Simulation summary

Crystal, Symmetry, Case, Method, Remark, Result
Cs2MoOF5, I4mm, "(100) surface, 12.9 Å film", DFT-LDA, -, net magnetic moment μ 0.11 Bohr magnetons per atom
In4Al3P6As, R3m, "Ge substituting for In (site 1 of 4), 1 in 12", r2SCAN+D3(BJ), "doubtful: the moment doesn't fit the electron count, so bands are partly filled on this k-mesh", total spin magnetic moment of the cell 0.875 μ_B; largest local magnetic moment (spin contribution) 0.126 μ_B
Hf2InC MAX phase, P63/mmc, "neutral C vacancy, 32-atom cell, from the pure elements", DFT (PBEsol), -, formation energy 3.52 eV
intermetallic BaMg₂AuAg, "I4mm, No. 107", -, PET-OMAD-S (machine-learned potential), without LO-TO splitting, ω_max(Γ) 238 cm⁻¹